First-principles data

| Crystal | Symmetry | Theory | E<sub>f</sub> [eV per atom] | experiment |
|---|---|---|---|---|
| PaCoB<sub>4</sub> | Cmmm | PBE | -0.6 | - |
| HoBiO<sub>3</sub> | R3c | r2SCAN | -2.6 | - |
| LaPt | Pmma | r2SCAN+rVV10 | -1.1 | LaPt (Cmcm): formation enthalpy -199 kJ/mol (298 K, high temperature calorimetry) |
| MoGeSi | P4/nmm | r2SCAN | -0.3 | - |
| rock-salt CeS | - | PBE | -2.1 | formation enthalpy -456.47 kJ/mol (298 K) |
| YZrSi<sub>2</sub> | Pmmn | r2SCAN | -0.9 | - |
| CuIrO<sub>2</sub> | P6<sub>3</sub>/mmc | r2SCAN | -0.6 | - |
| K<sub>2</sub>NaP | P6<sub>3</sub>/mmc | r2SCAN+rVV10 | -0.4 | - |